Calculated properties

Q: What does r²SCANh give for AlVO3 [R3c]?
A: The volume is 9.2 Å³ per atom.

Q: What does r²SCAN+rVV10 give for ordered Mg₃Sb₁.₅P₀.₅ [Ia-3]?
A: The volume is 27.1 Å³ per atom.